DFT results

Formula & Symmetry & Functional & Remark & Alloy formation enthalpy from the P-3m1 parent compounds Cs2SO3 and Cs2SeO3 [meV atom⁻¹] \\
\hline
Cs4SeSO6 & P3m1 & r2SCAN-L & doubtful: it includes the strain energy of another functional's geometry & 1.042 \\